| formula | system | method | remark | ΔBE(Ni 2p3/2) vs. the substrate peak [eV] | Ni 2p3/2 XPS shift due to initial-state effects, measured from the substrate's own peak [eV] | final-state contribution to the Ni 2p3/2 core-level shift relative to the substrate peak [eV] |
|---|---|---|---|---|---|---|
| bare, unpassivated NiSi(010) (space group No. 62, Pnma setting, b shortest) | surface Ni atom (bonded to 5 Si, and to Se of the adsorbate; level with the adsorbate-free surface's top heavy atom) beside reacted H2Se (split into Se (on Ni and Si) and 2 × H (on Si)), adsorbed at an areal density of 0.89/nm² | r²SCAN ΔSCF on r²SCAN+rVV10 geometries | its lab check passed, but had no case like this; the thin slab distorts; the surface is metastable, as it has a lower form; other products may be lower | -0.69 | -0.47 | -0.22 |